Calculated properties

Nb at the bcc Mo Σ5 (210)[001] symmetric tilt GB, areal solute density 1/0.89 nm⁻² | PBEsol (remark: only its sign in r2SCAN was checked against measurements) | ΔW_sep per solute atom (Rice-Wang), solute at the most stable site of either fracture surface, negative for embrittlement -0.02 eV
bismuth impurity at the CSL Σ5 (210)[001] symmetric tilt boundary in fcc copper, areal solute density 1/0.86 nm⁻² | PBEsol (remark: only its sign in r2SCAN was checked against measurements) | ΔW_sep per solute atom (Rice-Wang), as-cleaved solute site, negative for embrittlement -1.74 eV